Simulation summary

When the Cd2Rb2OSe2 (010) surface (#12) (d_slab = 8.5 Å) is calculated with HISS, the theoretical band gap is 2.76 eV.

We ran SOGGA on the Rh2W (010) surface (#62) (d_slab = 6.5 Å) (remark: doubtful: it includes the strain energy of another functional's geometry) and found that its surface energy is 3.14 J/m².

We ran HSE on a neutral O vacancy (site 1 of 4) in Cd3Sn3WO12 (R3) (38-atom cell) and found that its theoretical widest gap near the Fermi level is 2.458 eV and its theoretical gap between filled and empty levels is 2.458 eV.

When the (100) surface of In2GaAs3 (Cmc21) (8.2 Å film) is calculated with GGA-PBEsol, the ionization energy is 5.07 eV.

We ran GGA-PBEsol on Li4BaBiSb (P2/m) and found that its volume is 24.6 Å³ per atom.

When a neutral vacancy on the antimony sublattice (V_Sb) (next to 3 Pt and 1 Sb) in Pt3MnSb8 (#148) (24-atom simulation cell) is calculated with GGA-PBEsol (remark: not the ground state), the mean outward shift of the defect site's first shell of neighbours is -0.044 Å and the largest shift of a host atom is 0.356 Å.

We ran r2SCAN+rVV10 on a neutral F vacancy in a sheet of YFBr2 (36-atom cell) and found that its theoretical widest gap near the Fermi level is 3.302 eV and its theoretical gap between filled and empty levels is 0.889 eV.

When titanium on the vanadium site (Ti_V) in VMgO2 (#141) (1-in-8 replacement) is calculated with GGA-PBEsol (remark: doubtful: the moment doesn't fit the electron count, so bands are partly filled on this k-mesh), the net spin moment of the cell is 0.750 μB and the largest spin moment on one atom is 2.011 μB.

When the Li3ClI2 (100) surface (#44) (d_slab = 4.3 Å) is calculated with HSE, the mean distance to the nearest neighbour is 2.397 Å, the distance between the film's outermost nuclei is 3.030 Å and the shortest distance between two atoms is 2.255 Å.

When vanadium on the tantalum site (site 2 of 2) in ordered TaW0.5Mo0.5N2 (#10) (1-in-8 replacement) is calculated with r²SCAN, the lattice constant a is 4.920 Å, the lattice constant b is 2.894 Å, the lattice constant c is 5.761 Å, the mean distance from the doped site to its 6 nearest neighbours is 2.162 Å and the change in volume per atom is -1.140 %.

When a neutral vacancy on the titanium sublattice (V_Ti) (site 2 of 3) in In2Ti5 (#12) (28-atom simulation cell) is calculated with r²SCAN, the density of states within about 0.4 eV of the Fermi level is 1.114 states/eV per atom.

When the (010) surface of Ca4AgCuN2 (Amm2) (8.8 Å film) is calculated with r²SCAN, the mean distance to the nearest neighbour is 2.365 Å, the distance between the film's outermost nuclei is 7.458 Å and the shortest distance between two atoms is 2.186 Å.